monoclinic La₂MgRu₂ (C2/c) / DFT-r2SCAN / absorption of a small sphere in water (400 to 700 nm): 12 μm²/μm³ / absorption of a small sphere in water (700 to 1350 nm): 4.4 μm²/μm³
hexagonal Tc₃Pd (P6₃/mmc) / DFT-r2SCAN / nearest neighbours (Tc–Tc): 2.60 Å / nearest neighbours (Tc–Pd): 2.75 Å
tetragonal NbPd₅Cu₂ (I4/mmm) / DFT-r2SCAN / plasma frequency: 3.43 eV / rms Fermi velocity: 4.85 ×10⁵ m/s / resistivity times mean free path: 22.4 ×10⁻¹⁶ Ω m² / lowest plasma frequency: 3.19 eV / highest plasma frequency: 3.86 eV / resistivity times mean free path along best axis: 20.5 ×10⁻¹⁶ Ω m²
Sc2ZnAs (Amm2) / DFT-r2SCAN / electrons per atom (filled shells, Sc 3d): 2.0 / band centre from the Fermi level (filled shells, Sc 3d): -1.72 eV / electrons per atom (filled shells, Zn 3d): 9.9 / band centre from the Fermi level (filled shells, Zn 3d): -7.56 eV / electrons per atom (filled shells, As 4s): 1.6 / band centre from the Fermi level (filled shells, As 4s): -11.87 eV
orthorhombic V₁₂Pt₃Si (Pmmm) / DFT-r2SCAN / width of hyperbolic range: 0.00 eV / mean interband ε2 from 800 to 2500 nm: 66
tetragonal Sr₂Rh₄InAs₃ (P4̄m2) / DFT-r2SCAN / mean Bader basin volume (Sr): 17.4 Å³ / mean Bader basin volume (Rh): 20.2 Å³ / mean Bader basin volume (In): 18.1 Å³ / mean Bader basin volume (As): 19.7 Å³
orthorhombic Sc₂Cu₂Si₃ (Cmcm) / DFT-r2SCAN / mean Bader charge (Sc): 1.54 e / mean Bader charge (Cu): -0.37 e / mean Bader charge (Si): -0.77 e
hexagonal Ba₅In₆ (P6̄m2) / DFT-r2SCAN (remark: metallic, and in good metals electrons carry most of the heat) / bulk over shear modulus: 1.93 / longitudinal sound speed: 2.85 km/s / transverse sound speed: 1.58 km/s / mean sound speed: 1.76 km/s / Debye temperature: 157 K / minimum lattice thermal conductivity: 0.30 W/(m K)